First-principles data

Compound	Symmetry	System	Method	Remark	Result
CuGeNO	Pmc2<sub>1</sub>	-	PET-OMAD-S (machine-learned potential)	-	volume per atom 13.2 Å3/atom
NbPd<sub>2</sub>	-	(110) slab, about 9 Å thick	DFT (PBEsol)	-	electronic density of states near the Fermi level (within about 0.2 eV) 0.803 states/eV per atom
CsKTi<sub>2</sub>O<sub>12</sub>I<sub>2</sub>	C2	-	r2SCAN meta-GGA	-	computed bandgap 2.54 eV
Y4AlGa3O12	P-1	-	r2SCAN meta-GGA	-	enthalpy of mixing ΔH<sub>mix</sub> from the Pnma end members YGaO<sub>3</sub> and YAlO<sub>3</sub> 4.496 meV/atom
HfTiCu	P4/mmm	-	r2SCAN meta-GGA	-	enthalpy of formation -0.12 eV/atom
NbWCrMn	F-43m	Vac<sub>W</sub><sup>0</sup> defect, 32-atom cell, from the pure elements	SOGGA	-	E<sub>form</sub> 4.15 eV
ZrWSi	-	(001) slab, about 8 Å thick (on the ordered crystal's own axes), with Hf for the outermost Zr	MS1	-	computed bandgap 0.00 eV
Zr<sub>6</sub>MnIn<sub>2</sub>	P-62m	Vac<sub>Zr</sub><sup>0</sup> defect (14-fold site), 27-atom cell	r2SCAN meta-GGA	-	electronic density of states near the Fermi level (within about 0.4 eV) 0.955 states/eV per atom
wolframite-type NiMoO4	P2/c	Cu substituting for Ni, 1 in 4	r2SCAN+rVV10	not the ground state	total magnetization of the cell 7 Bohr magnetons; max. atomic spin moment m<sub>s</sub> 1.643 Bohr magnetons
LiCaAs	Pnma	(001) surface, 7.8 Å film	r2SCAN meta-GGA	-	electron affinity (EA) 1.68 eV
SrYAgSe<sub>3</sub>	C2/m	Vac<sub>Se</sub><sup>0</sup> defect (next to 2 Sr and 3 Y), 36-atom cell, from the pure elements	HSE06 hybrid DFT	-	E<sub>form</sub> 3.53 eV
RuNi4Al5	P4/mmm	-	HSE06 hybrid DFT	doubtful: it includes the strain energy of another functional's geometry	enthalpy of formation -0.76 eV/atom
K<sub>2</sub>Sb<sub>2</sub>STe<sub>3</sub>	P1	-	DFT (PBEsol)	-	hole effective mass (harmonic mean over directions) 0.345 mₑ
MnFePd<sub>2</sub>Ni<sub>4</sub>	Pmm2	-	r2SCAN meta-GGA	-	electronic density of states near the Fermi level (within about 0.4 eV) 0.535 states/eV per atom; spin polarization near E<sub>F</sub> -48.33 %; max. atomic spin moment m<sub>s</sub> 3.789 Bohr magnetons
PdCu<sub>2</sub>In	P4/mmm	Pd<sub>In</sub><sup>0</sup> defect, 32-atom cell	TM	-	electronic density of states near the Fermi level (within about 0.4 eV) 0.342 states/eV per atom
NbFe<sub>4</sub>B<sub>2</sub>	Cmmm	(100) surface, 8.4 Å film	DFT (PBEsol)	-	mean nearest-neighbour distance 2.047 Å; separation of the film's two opposite outermost atomic planes 7.007 Å; shortest interatomic contact 1.681 Å
Ge<sub>9</sub>C	R3m	Si<sub>Ge</sub> defect (site 8 of 9), 1 in 36	DFT (PBEsol)	-	substitution energy -0.35 eV
BaMnN3	Cmcm	(100) surface, 4.2 Å film	HSE06 hybrid DFT	doubtful: it includes the strain energy of another functional's geometry	γ<sub>surf</sub> 0.70 J m-2
Zn4SSeTe2	Pmm2	-	DFT-LDA	-	computed widest gap in the density of states around E<sub>F</sub> 0.718 eV; computed E<sub>gap</sub> (HOMO-LUMO) 0.718 eV
InAl3As3Sb	R3m	-	GW (G0W0@PBEsol)	-	computed widest gap in the density of states around E<sub>F</sub> 1.153 eV; computed E<sub>gap</sub> (HOMO-LUMO) 1.153 eV
YBiO<sub>2</sub>I<sub>2</sub>	-	Te<sub>I</sub> defect (next to 1 Bi, 4 I, 4 O and 4 Y) in a sheet, 1 in 8	WC	doubtful	total magnetization of the cell 0.333 Bohr magnetons; max. atomic spin moment m<sub>s</sub> 0.101 Bohr magnetons
ordered Ta<sub>2.75</sub>Nb<sub>0.25</sub>Cr	Pm-3m	-	r2SCAN-L	-	electronic density of states near the Fermi level (within about 0.4 eV) 1.253 states/eV per atom
MnNi<sub>5</sub>	Cmmm	(100) surface, 3.5 Å film	vdW-DF2	-	work function Φ 4.98 eV
hexagonal Ni<sub>3</sub>In	-	(0001) surface, 8.3 Å film	HSE06 hybrid DFT	doubtful	net magnetic moment μ 0.57 μB per atom
Hf2RhAu3	P4mm	neutral Rh vacancy, 24-atom cell	DFT (PBEsol)	-	electronic density of states near the Fermi level (within about 0.4 eV) 0.420 states/eV per atom
Sc<sub>4</sub>AgGa<sub>2</sub>Al	R-3m	-	mBEEF	-	electronic density of states near the Fermi level (within about 0.4 eV) 0.658 states/eV per atom
Ag<sub>5</sub>Cu<sub>6</sub>Al	Cm	-	SG4	doubtful	electronic density of states near the Fermi level (within about 0.4 eV) 0.281 states/eV per atom
Ba<sub>2</sub>Pt<sub>5</sub>Si	I4mm	In<sub>Si</sub> defect, 1 in 4	HSE06 hybrid DFT	doubtful: it includes the strain energy of another functional's geometry	substitution energy 1.88 eV
YAu3Ga2	C2/m	(001) surface, 12.7 Å film	r2SCAN meta-GGA	-	mean nearest-neighbour distance 2.627 Å; separation of the film's two opposite outermost atomic planes 11.12 Å; shortest interatomic contact 2.459 Å
Zr<sub>2</sub>TaS<sub>5</sub>Te	Cm	-	vdW-DF3-opt1	-	volume per atom 22.5 Å3/atom
Sc<sub>2</sub>Zr<sub>2</sub>O<sub>7</sub>	C2/m	(110) surface, 5.3 Å film	rigid-ion Morse (force field)	-	γ<sub>surf</sub> 1.10 J m-2
ZrO<sub>2</sub>	Pca2<sub>1</sub>	Ca<sub>Zr</sub> defect, 1 in 8	r2SCAN+D3(BJ)	-	total magnetization of the cell 2 Bohr magnetons; max. atomic spin moment m<sub>s</sub> 0.504 Bohr magnetons